DFT results

When a vanadium interstitial defect neighboring Au on a lattice site in diamond cubic Si (Fd-3m) (charge -1, spin 3/2, about C3v symmetry) is calculated with DD-PBE0 on HSE06 geometries (remark: sensitive to the k-mesh), the combined contribution of all gold atoms to the net spin magnetisation is -0.03 electrons, the combined contribution of all silicon atoms to the net spin magnetisation is 0.91 electrons and the combined contribution of all vanadium atoms to the net spin magnetisation is 2.13 electrons.